The reaction 1/2 N2(g) → N(surface) on bare Cu(100) following nitrogen adsorption, 7.9 × 10¹⁴ cm⁻² N added (1.01 nm² cell) was studied in rev-vdW-DF2//r2SCAN+rVV10 (remark: r2SCAN+rVV10 missed its lab check), where its mean reaction energy (from zero up to this coverage) equals 0.36 eV and its mean reaction energy (from 3.9 per nm² up to this coverage) equals 0.38 eV. the O interstitial at the asymmetric Σ75 (3 -4 0)/(2 -11 10) GB (θ = 52.2°) in CsCl-structured NiAl (site ranked 128 of 141 from the most stable by a learned potential, 0.81 solute atoms per nm²) was studied in r²SCAN (remark: not checked against measurements; may depend on the cell's size), where its segregation energy from its most stable site in bulk NiAl (negative if bound) equals -0.13 eV.